Simulation summary

According to r²SCAN+rVV10, a (110) slab in vacuum with 4 cation layers cleaved from bulk α-PbO2-type GeO2 (space group Pbcn) (indexed on a 4.3 × 5.3 × 4.8 Å cell, bare) (remark: not checked against measurements) has a bond length averaged over cation layer 1 as counted from each of the two surfaces of 1.869 Å and a bond length averaged over cation layer 2 as counted from each of the two surfaces of 1.887 Å. According to r²SCAN+rVV10, an unsupported (011) nanosheet comprising 8 cationic layers of orthorhombic Pca21-HfO2 (polar axis c, 1×2 cell, with 1 × (F⁻ added on the positive face and O replaced by F on the negative face) per 74 Å² cell) (remark: not checked against measurements) has a layer-averaged bond length for cation layer 1 (layer 1 at the positive polar face) of 2.089 Å, a layer-averaged bond length for cation layer 2 (layer 1 at the positive polar face) of 2.134 Å, a layer-averaged bond length for cation layer 3 (layer 1 at the positive polar face) of 2.113 Å, a layer-averaged bond length for cation layer 4 (layer 1 at the positive polar face) of 2.126 Å, a layer-averaged bond length for cation layer 5 (layer 1 at the positive polar face) of 2.118 Å and a layer-averaged bond length for cation layer 6 (layer 1 at the positive polar face) of 2.116 Å. According to r²SCAN+rVV10, a freestanding ZrO2 membrane with (001) faces and 6 cation layers, derived from the monoclinic P21/c polymorph (with 2 × (O replaced by 2 F) on each face per 27 Å² cell) (remark: not checked against measurements) has a bond length averaged over cation layer 1 as counted from each of the two surfaces of 2.095 Å, a bond length averaged over cation layer 2 as counted from each of the two surfaces of 2.148 Å and a bond length averaged over cation layer 3 as counted from each of the two surfaces of 2.145 Å. According to r²SCAN+rVV10, a free-standing (001) film of 6 cation layers cut from monoclinic (P21/c) Hf0.5Zr0.5O2 (Hf and Zr in alternate planes, with 3 H2O taken up on each face per 27 Å² cell) (remark: not checked against measurements; some molecules are loosely bound and turn easily; sensitive to the arrangement of H) has a mean nearest-neighbor cation–anion distance in cation layer 1 from the face with higher E_vac of 2.145 Å, a mean nearest-neighbor cation–anion distance in cation layer 2 from the face with higher E_vac of 2.135 Å, a mean nearest-neighbor cation–anion distance in cation layer 3 from the face with higher E_vac of 2.134 Å, a mean nearest-neighbor cation–anion distance in cation layer 4 from the face with higher E_vac of 2.134 Å, a mean nearest-neighbor cation–anion distance in cation layer 5 from the face with higher E_vac of 2.135 Å and a mean nearest-neighbor cation–anion distance in cation layer 6 from the face with higher E_vac of 2.132 Å. At the r²SCAN+rVV10 level, a free-standing rutile (P42/mnm) TiO2(100) slab with 6 cation layers (2×2 cell, with 1 NH3 taken up on each face per 54 Å² cell) (remark: not checked against measurements) shows a bond length averaged over cation layer 1 as counted from each of the two surfaces of 1.902 Å, a bond length averaged over cation layer 2 as counted from each of the two surfaces of 1.940 Å and a bond length averaged over cation layer 3 as counted from each of the two surfaces of 1.949 Å. According to r²SCAN+rVV10, a free-standing (10-10) film of 5 cation layers cut from wurtzite (P63mc) AlN (bare) (remark: not checked against measurements) has a bond length averaged over cation layer 1 as counted from each of the two surfaces of 1.824 Å, a bond length averaged over cation layer 2 as counted from each of the two surfaces of 1.877 Å and a bond length averaged over cation layer 3 as counted from each of the two surfaces of 1.888 Å.